DFT results

formula; space group; system; theory; result
Cr2SmB6; No. 71; -; DFT (r2SCAN); "C11 422 GPa; C12 77.7 GPa; C13 74.8 GPa; C22 359 GPa; C23 141 GPa; C33 493 GPa"
SnTiAs; No. 129; 119Sn Mössbauer spectrum; DFT (r2SCAN); "Sn isomer shift relative to CaSnO3 or SnO2 2.66 mm/s; Sn quadrupole splitting 1.72 mm/s; electric field gradient (EFG) V_zz at tin nuclei -20.7 ×10²¹ V/m²; asymmetry parameter of the electric field gradient at Sn 0.00"
PdNi3TiZrHfAs4; No. 6; -; DFT (r2SCAN); "Zr quadrupolar coupling magnitude 14.3 MHz; maximum zirconium nuclear quadrupole resonance (NQR) frequency 4.26 MHz; electric field gradient (EFG) V_zz at titanium nuclei -0.99 ×10²¹ V/m²; asymmetry parameter of the electric field gradient at Ti 0.94; Ti quadrupolar coupling magnitude 5.91 MHz; maximum titanium nuclear quadrupole resonance (NQR) frequency 1.15 MHz"
VMgBi2O6; No. 14; -; r²SCAN+U; "electron occupation of the 6s subshell per bismuth atom 1.8; centre of gravity of the occupied Bi 6s states with respect to the top of the valence band -9.09 eV; electron occupation of the 6p subshell per bismuth atom 1.3; centre of gravity of the occupied Bi 6p states with respect to the top of the valence band -4.67 eV; electron occupation of the 3d subshell per vanadium atom 2.9; centre of gravity of the occupied V 3d states with respect to the top of the valence band -3.35 eV"
HfGaAcO5; No. 15; -; r²SCAN shifted to the HSE06 gap; "long-wavelength refractive index 1.91; ion-clamped dielectric constant 3.66; refractive index at a wavelength of 589 nm 1.94; long-wavelength birefringence 0.039; birefringence at a wavelength of 589 nm 0.040; Abbe no. 47"
Zn3PtIr2Zr3; No. 189; -; DFT (r2SCAN); "electron occupation of the 4d subshell per zirconium atom 3.2; E_F-referenced center of mass of the occupied Zr 4d partial DOS -2.62 eV; electron occupation of the 5d subshell per iridium atom 8.1; E_F-referenced center of mass of the occupied Ir 5d partial DOS -3.08 eV; electron occupation of the 5d subshell per platinum atom 9.2; E_F-referenced center of mass of the occupied Pt 5d partial DOS -3.59 eV"
MnZnSe2; No. 156; -; DFT (r2SCAN); highest spin moment in any atom-centred sphere 4.24 μ_B
NiGd3Si2; No. 62; -; DFT (r2SCAN); local magnetic moment on Ni -0.22 μ_B